Computed values

Formula  Space group  System  Theory  Remark  Result
orthorhombic antipolar ZrO2 (space group No. 61, Pbca) containing yttrium on 6.25% and vanadium on 6.25% of its cation sites  -  stress-free, Zr28Y2V2O64 SQS supercell, one configuration  r2SCAN+rVV10  -  effective coordination number of O 3.3; mean bond length of O 2.126 Å
indium zinc oxide (amorphous, 1 In per 5 Zn)  -  Zn atom (bonded to 4 O; 2.49 Å from the defect) at interstitial H (charge -1; as a hydroxyl; nearest metals Zn at 2.5 Å, Zn at 2.5 Å, Zn at 2.6 Å, Zn at 2.7 Å and In at 2.9 Å)  r²SCAN  not checked against measurements; a learned potential made the glass; it may ionize in a larger cell; metals trap two of the electrons, and in HSE06 such forms are almost never as stable as charge +1; includes a lasting rearrangement of the glass; without the cell's charged background, about 0.2 eV higher per unit of positive charge; with the core hole its sign may differ  initial-state Zn 1s binding-energy shift (relative to its element's mean in the defect-free film) 0.14 eV; initial-state Zn 1s binding-energy shift (relative to the same atom without the defect) 0.04 eV
Si2 Ti1  Cmcm  vacancy-mediated gold diffusion, substituting for Si, with an Si vacancy partner, cell setting a < c < b  r²SCAN  -  Bader charge of Au (at the transition state) -0.85 e; magnetic moment of Au (at the transition state) 0 μB; relaxation volume (at the transition state) 1.4 Å³; shortest Au-Ti distance (at the transition state) 2.61 Å; shortest Au-Si distance (at the transition state) 2.70 Å
gas-phase reaction AlHF2 + H2 → AlH2F + HF  -  -  collision-limit rate theory on r2SCAN-D4//ωB97X-D3(BJ)  the same calculation in ωB97M-V missed its lab check on rates; no saddle was found, and the real rate may be far lower  log10 of an upper bound on the rate constant in cm³ molecule⁻¹ s⁻¹ (100 °C, high-pressure limit) -33.8; log10 of an upper bound on the rate constant in cm³ molecule⁻¹ s⁻¹ (200 °C, high-pressure limit) -28.3; log10 of an upper bound on the rate constant in cm³ molecule⁻¹ s⁻¹ (300 °C, high-pressure limit) -24.8; log10 of an upper bound on the rate constant in cm³ molecule⁻¹ s⁻¹ (400 °C, high-pressure limit) -22.3
free-standing (101) slab of tetragonal (P42/nmc) HfO2 with 5 cation layers  -  indexed to lattice parameters 3.6, 3.6 and 5.2 Å, peroxo groups on both faces, from 4 added O per 45 Å² cell on each  one-shot HSE06 on r2SCAN+rVV10 orbitals and geometries  not checked against measurements; the bare film is only metastable; it may have no barrier to the lower form; only metastable  energy change from the bare film (per O added as a peroxide, taking up O2, negative if favorable) 0.754 eV; change in ionisation energy from the bare film (from the bulk band edge, mean of both faces) 0.54 eV
[Cu(C3H6NO2)(H2O)4]⁺ + e⁻ ⇌ [Cu(C3H6NO2)(H2O)] + 3 H2O couple in water  -  ligand, in any protonation state: β-alaninate  LC-ωPBE-D3(BJ)/SMD//B3LYP-D4 with no outer waters and a literature proton hydration energy  the same calculation in ωB97M-V/SMD missed its lab check; the method's mean absolute error on like measurements is 0.44 V  standard reduction potential vs SHE 0.35 V
CHCCCHCHO on Ir(100)  -  -  optB88-vdW//rev-vdW-DF2  the same calculation in rev-vdW-DF2 missed its lab check  formation energy (against CH4(g), H2O(g) and H2(g)) 5.21 eV
initially bare Cu(111), then modified (added I: 4.6 per nm²)  -  recoil ejection of CuI from the surface, kick along the outward normal to the group CuI as a whole with ligands that it shared with its neighbours, which has 9 Cu-Cu and 2 I-Cu bonds to the surface and whose Cu lies 2.22 Å below the highest atom, 0.66 nm² cell at 0 K  RPBE on r2SCAN geometries  the same calculation in r2SCAN missed its lab check on differences between elements' cohesive energies  frozen-atom removal energy (to take neutral CuI far away with every atom frozen) 3.01 eV